Computed values

MnInV2O8 in C2/m, no. 12 | DFT (PBE) | harmonic average of the effective mass of holes over crystal directions: 1.631 m₀ | maximum local spin moment: 3.687 μ_B
TiVO4 in Cmmm, no. 65, neutral vanadium-site vacancy, 24-atom cell, μi = μi(pure element) | DFT (PBEsol) | formation energy E_f: 6.68 eV
SnGe2 in P3m1, no. 156, P atom occupying a Ge lattice site (next to 3 Ge and 1 Sn), 1 of 16 replaced | PBE+D3(BJ) | DOS near EF (about ±0.4 eV): 0.144 states/eV per atom
hcp Ru(10-10) slab, slab thickness = 9.4 Å | DFT (PBE) | nearest-neighbor distance averaged over all atoms: 2.623 Å | film thickness measured between the outermost atomic centers: 7.610 Å | minimum distance between any two atoms: 2.607 Å
Rb2K2OBr2 in Imm2, no. 44 | LAK (remark: doubtful: it includes the strain energy of another functional's geometry) | enthalpy of formation: -1.71 eV per atom
B2NP(11-20) slab in R3m, no. 160, slab thickness = 7.2 Å | DFT-LDA (remark: doubtful: the gap is so narrow that the bands may be crossed or inverted) | calculated smallest direct gap: 0.716 eV
W2SeTe3 in P3m1, no. 156, Sb atom occupying a Te lattice site (site 2 of 3), 1 of 12 replaced | r²SCAN+rVV10 (remark: doubtful: it includes the strain energy of another functional's geometry) | substitutional energy: 1.18 eV
wurtzite GaN in P63mc, (10-10) surface, 8.4 Å film | Stillinger-Weber (force field) | E_surf: 2.09 J/m^2
TiMoS2Se2 in P3m1, no. 156 | PBE+D3(BJ) | a-axis length: 3.285 Å | lattice parameter c: 12.19 Å
CdGa4As4Se(11-20) slab in R3m, no. 160, slab thickness = 6.2 Å | DFT (PBE) | nearest-neighbor distance averaged over all atoms: 2.482 Å | film thickness measured between the outermost atomic centers: 4.693 Å | minimum distance between any two atoms: 2.399 Å
MgSiO3(1 0 0) slab in C2/m, no. 12, slab thickness = 18.5 Å | DFT (PBEsol) | nearest-neighbor distance averaged over all atoms: 1.709 Å | film thickness measured between the outermost atomic centers: 18.10 Å | minimum distance between any two atoms: 1.599 Å
GaAlSeS2 in Cm | DFT (PBEsol) (remark: doubtful) | harmonic average of the effective mass of holes over crystal directions: 0.870 m₀